Simulation summary

| Crystal | Space group | Case | Theory | Remark | Result |
|---|---|---|---|---|---|
| HfZrVSe6 | P3m1 | sheet, 1 layer | DFT (LDA) | - | density of states within about 0.2 eV of the Fermi energy 0.690 states/eV per atom; spin polarization ratio near the Fermi energy 37.79 %; maximum spin magnetic moment on a single atom 1.834 Bohr magnetons |
| Mg2Ga3AlO8 | Cm | F substituting for O (site 6 of 6), 6.25% F | optB88-vdW | doubtful | total magnetization of the cell 0.000 Bohr magnetons; maximum spin magnetic moment on a single atom 0.000 Bohr magnetons |
| CeP$_{2}$Rh$_{2}$ | P4/nmm, tetragonal | - | MACE-MPA-0 (machine-learned potential) | - | E$_{form}$ -1.14 eV atom⁻¹ |
| ordered Zn$_{0.75}$Cd$_{0.25}$Te | P-43m, cubic | - | DFT (r2SCAN) | - | lattice parameter a 6.225 Å; density ρ 5.639 g/cc; mean NN distance 2.679 Å; average bond length from Te to its 4 closest atoms 2.697 Å |
| rutile-type O$_{2}$W | - | nitrogen substitutional on oxygen, doped with 25% nitrogen | LAK | - | density of states within about 0.4 eV of the Fermi energy 0.424 states/eV per atom |
| Ag$_{5}$CdSn$_{2}$ | Pmm2, orthorhombic | mercury substitutional on cadmium, site fraction 1/4 | DFT (PBEsol) | - | density of states within about 0.4 eV of the Fermi energy 0.277 states/eV per atom |
| ordered Sn$_{0.5}$Si$_{0.5}$O$_{2}$ | C2, monoclinic | - | DFT (PBE) | - | average bond length from Sn to its 4 closest atoms 1.954 Å |
| GeSiW | Cmmm, orthorhombic | (010) facet, 4.0 Å thick film | RPBE | - | density of states within about 0.2 eV of the Fermi energy 0.983 states/eV per atom |
| MoS$_{3}$SeTa | P3m1, trigonal | neutral selenium antisite on the sulfur site (site 2 of 3), 24-atom host supercell, chemical potentials taken from the elemental phases | DFT (LDA) | doubtful: it includes the strain energy of another functional's geometry | defect formation energy 0.63 eV |
| Co$_{2}$Ge$_{4}$NiPd | Pm, monoclinic | copper substitutional on cobalt (6-fold site), doped with 12.5% copper | DFT (PBE) | - | density of states within about 0.4 eV of the Fermi energy 0.363 states/eV per atom |
| Pb$_{3}$Se$_{4}$Sn | Pm-3m, cubic | - | DFT (PBEsol) | - | lattice parameter a 6.068 Å |
| HfZr2AlC4 | Pmmm | neutral Zr-on-Hf antisite, 32-atom cell, from the pure elements | DFT (r2SCAN) | - | defect formation energy 0.24 eV |